Crystal  Case  Method  Remark  Mean displacement of the anions along the polar axis from the cubic fluorite positions [Å]
vacancy-compensated Ga-doped Pca2₁ Hf0.5Zr0.5O2, Ga on 12.5% of cation sites and vacancies on 3.12% of O sites  (001) film, 0% epitaxial strain, one Hf14Zr14Ga4O62 SQS supercell  r2SCAN+rVV10  -  0.194
vacancy-compensated Y-doped Pca2₁ Hf0.25Zr0.75O2, Y on 12.5% of cation sites and vacancies on 3.12% of O sites  fully relaxed, single Zr21Hf7Y4O62 SQS  r2SCAN+rVV10  a more distorted form of the stress-free polar phase is lower  0.233
vacancy-compensated Be-doped Pca2₁ Hf0.5Zr0.5O2, Be on 3.12% of cation sites and vacancies on 1.56% of O sites  (111) film, -2% epitaxial strain, one Zr16Hf15BeO63 SQS supercell  r2SCAN+rVV10  -  0.261